DFT results

When Ni diffusion via vacancies in ZrC [Fm-3m] (Zr-site substitutional–vacancy pair, vacancy also on the Zr site) is calculated with r2SCAN, the Bader charge of Ni (at the transition state) is 0.34 e, the magnetic moment of Ni (at the transition state) is 0 μB, the relaxation volume (at the transition state) is 1.0 Å³ and the shortest Ni-C distance (at the transition state) is 1.90 Å.